Simulation summary

Within r2SCAN+rVV10, P-4m2 AlInAs2(100) [zincblende (110)] on Ia-3d Y3Al5O12(110), fit 2 is found to have a shortest distance across the interface of 1.71 Å.
WB(001) on 6H SiC(10-10) was studied in r2SCAN+rVV10, where its shortest distance across the interface equals 1.52 Å and its interface dipole potential equals -0.709 eV.
ScPd3(111) on Ge2Sb2Te5(0001) was studied in r2SCAN+rVV10, where its shortest distance across the interface equals 2.56 Å and its interface dipole potential equals 0.246 eV.
Within r2SCAN+rVV10, Ni3Sn4(001) on SnF3(100) is found to have a shortest distance across the interface of 2.10 Å and an interface dipole potential of -0.263 eV.
Within r2SCAN+rVV10, Pm-3m LaPd3(110) on Ia-3 La2O3(110) is found to have a shortest distance across the interface of 2.36 Å and an interface dipole potential of 1.39 eV.
Within r2SCAN+rVV10, Pt(100) on TiPtGe(100) is found to have a shortest distance across the interface of 2.44 Å and an interface dipole potential of 1.46 eV.
rhombohedral LaAlO3(01-12) on BaMg2P2(0001) was studied in r2SCAN+rVV10, where its shortest distance across the interface equals 1.92 Å.
Within r2SCAN+rVV10, ZrC(100) on Ga2AsP(100) [zincblende (110)] is found to have a shortest distance across the interface of 1.84 Å and an interface dipole potential of 0.0290 eV.
Within r2SCAN+rVV10, Cd(0001) on PbTi3O7(001) is found to have a shortest distance across the interface of 2.39 Å and an interface dipole potential of -0.594 eV.
Within r2SCAN+rVV10, AlP(110) on trigonal SiO2(10-10) is found to have a shortest distance across the interface of 1.74 Å.
Within r2SCAN+rVV10, BaMg2As2(0001) on Si(111) is found to have a shortest distance across the interface of 2.43 Å.
Sc2C(0001) on Ca2V2O7(001) was studied in r2SCAN+rVV10, where its shortest distance across the interface equals 2.05 Å and its interface dipole potential equals -1.01 eV.
Within r2SCAN+rVV10, Rh(100) on KZnF3(100) is found to have a shortest distance across the interface of 2.26 Å and an interface dipole potential of -0.0641 eV.
RuO2(110) on Lu2Si2O7(010), coincidence cell 2 was studied in r2SCAN+rVV10, where its shortest distance across the interface equals 2.15 Å and its interface dipole potential equals 0.0183 eV.
Within r2SCAN+rVV10, Cu(111) on PdS(110) is found to have a shortest distance across the interface of 2.19 Å and an interface dipole potential of -0.827 eV.
Within r2SCAN+rVV10, Im-3m Mo(100) on Fm-3m SrTe(100) is found to have a shortest distance across the interface of 2.79 Å and an interface dipole potential of 1.37 eV.